## amorphous SiO2/largely crystalline HfO2 with a layer of Li oxide at 10.9×10¹⁴ cations/cm²
r2SCAN meta-GGA results
remark: a learned potential made the glass; this method failed its lab check
ΔVt: -1.073 V
additional thickness: 1.398 Å
energy per cation relative to the crystalline oxide: -0.625 eV

## amorphous SiO2/largely crystalline HfO2 with an oxide layer of 50% Ba and 50% Ta
r2SCAN meta-GGA results
remark: a learned potential made the glass
ΔVt: -0.731 V
additional thickness: 3.189 Å
energy per cation relative to the crystalline oxide: -0.919 eV

## a-SiO2/mostly crystalline HfO2 interface with a 75/25 In/Mg mixed-oxide layer
r2SCAN meta-GGA results
remark: a learned potential made the glass
ΔVt: -0.276 V
additional thickness: 2.149 Å
energy per cation relative to the crystalline oxide: 0.302 eV

## amorphous SiO2/largely crystalline HfO2 stack with an B–Ca oxide layer (50% B, 50% Ca) at a total cation areal density of 10.9×10¹⁴ cm⁻²
r2SCAN meta-GGA results
remark: a learned potential made the glass; this method failed its lab check
ΔVt: -0.853 V
additional thickness: 3.084 Å
energy per cation relative to the crystalline oxide: -0.407 eV

## a-SiO2/mostly crystalline HfO2 interface with a 50/50 Li/Mg mixed-oxide layer
r2SCAN meta-GGA results
remark: a learned potential made the glass
ΔVt: -0.678 V
additional thickness: 1.218 Å
energy per cation relative to the crystalline oxide: -0.302 eV

## a-SiO2/mostly crystalline HfO2 interface with a 75/25 Sc/Bi mixed-oxide layer
r2SCAN meta-GGA results
remark: a learned potential made the glass
ΔVt: -0.292 V
additional thickness: 2.372 Å
energy per cation relative to the crystalline oxide: 0.053 eV

## a-SiO2/mostly crystalline HfO2 interface with a 50/50 Nb/Tm mixed-oxide layer
r2SCAN meta-GGA results
remark: a learned potential made the glass
ΔVt: -0.153 V
additional thickness: 2.942 Å
energy per cation relative to the crystalline oxide: 0.077 eV

## a-SiO2/mostly crystalline HfO2 interface with a 50/50 La/Sm mixed-oxide layer
r2SCAN meta-GGA results
remark: a learned potential made the glass
ΔVt: -0.546 V
additional thickness: 2.866 Å
energy per cation relative to the crystalline oxide: -0.358 eV

## a-SiO2/mostly crystalline HfO2 interface with a 75/25 Pa/V mixed-oxide layer
r2SCAN meta-GGA results
remark: a learned potential made the glass
ΔVt: -0.267 V
additional thickness: 3.335 Å
energy per cation relative to the crystalline oxide: 0.126 eV

## a-SiO2/predominantly crystalline HfO2 with an oxide dipole layer of Yb
r2SCAN meta-GGA results
remark: a learned potential made the glass
ΔVt: -0.272 V
additional thickness: 2.477 Å
energy per cation relative to the crystalline oxide: 0.145 eV

## a-SiO2/mostly crystalline HfO2 interface with a 75/25 Zr/Hg mixed-oxide layer
r2SCAN meta-GGA results
remark: a learned potential made the glass
ΔVt: -0.465 V
additional thickness: 2.639 Å
energy per cation relative to the crystalline oxide: 0.299 eV

## a-SiO2/mostly crystalline HfO2 interface with a 75/25 Ce/Ga mixed-oxide layer
r2SCAN meta-GGA results
remark: a learned potential made the glass
ΔVt: -0.463 V
additional thickness: 2.789 Å
energy per cation relative to the crystalline oxide: 0.551 eV

## amorphous SiO2/largely crystalline HfO2 with an oxide layer of 75% Ca and 25% La
r2SCAN meta-GGA results
remark: a learned potential made the glass
ΔVt: -0.811 V
additional thickness: 2.264 Å
energy per cation relative to the crystalline oxide: -0.595 eV

## amorphous SiO2/largely crystalline HfO2 with an oxide layer of 75% Nd and 25% Sr
r2SCAN meta-GGA results
remark: a learned potential made the glass
ΔVt: -0.916 V
additional thickness: 2.683 Å
energy per cation relative to the crystalline oxide: -0.518 eV

## amorphous SiO2/largely crystalline HfO2 with an oxide layer of 50% Li and 50% Ti
r2SCAN meta-GGA results
remark: a learned potential made the glass
ΔVt: -0.652 V
additional thickness: 1.685 Å
energy per cation relative to the crystalline oxide: -0.321 eV

## a-SiO2/mostly crystalline HfO2 interface with a 50/50 Eu/La mixed-oxide layer
r2SCAN meta-GGA results
remark: a learned potential made the glass
ΔVt: -0.536 V
additional thickness: 2.835 Å
energy per cation relative to the crystalline oxide: -0.355 eV